Computed values

| Crystal | System | Theory | Length of the shorter of the two newly formed C–Ge bonds in the product [angstrom] | C–Ge bond distance in the final state (FS) for the longer of the two new bonds [angstrom] |
|---|---|---|---|---|
| otherwise H-passivated Si(110) surface | reaction C2H2(g) → C2H2* (addition to dangling bonds; one C atom bonds to each site) at two top atoms that face each other across a trough (bare Ge and bare Ge), surface supercell of 1.25 nm² | r2SCAN+rVV10 | 1.97 | 1.97 |